DFT results

Within r2SCAN meta-GGA, the (310) surface of Ta3Ga2N (P4132) is found to have a work function φ of 4.16 eV.
Within r2SCAN meta-GGA, GdAl23TiGe5O48 (P1) (remark: the magnetic order is undecided) is found to have a maximum local magnetic moment of 6.79 Bohr magnetons, a saturation magnetization of 0.10 T and an energy by which FM order is favored over the best competing order of 0.0 meV per magnetic atom.
Within r2SCAN meta-GGA, tetragonal Mn4Pd9In3 (I4/mmm) is found to have a formation energy of -0.53 eV per atom.
Within RPBE, hexagonal CaRh3Ga2 (P6/mmm) (remark: −0.83 eV on another face) is found to have an energy of adsorption of OH (GGA-RPBE) of -0.61 eV.
tetragonal Ag2MgGeSe4 (I-4) was studied in r2SCAN+rVV10, where its formation energy equals -0.52 eV per atom.
hexagonal Li7BiSe2 (P6_3/mmc) was studied in r2SCAN meta-GGA, where its net spin moment equals 0.00 μB/atom.
Within r2SCAN meta-GGA, the (130) surface of CaSc2O4 (Cmcm) is found to have a surface energy σ of 1.08 J/m^2.
monoclinic Sr23SiO24 (Pm) was studied in r2SCAN meta-GGA, where its K0 equals 85 GPa.
Within r2SCAN meta-GGA, a (110)-oriented orthorhombic CaZnGeO4 surface (Pnma) is found to have a surface energy σ of 1.13 J/m^2.
Ba2Ca3Si2N6 (C2/c) was studied in an estimate of Ce³⁺'s light (r2SCAN+U ΔSCF and a learned potential's force constants, scaled to measurement), where its estimated Eem (Ce³⁺, 5d→4f) equals 1.05 eV.
Within r2SCAN+U, Na11V4O16 (Pm) is found to have a shear modulus μ of 14 GPa and a Young's modulus E of 37 GPa.
Cd14TiTe16 (P-42m) was studied in r2SCAN+rVV10, where its K0 equals 37 GPa.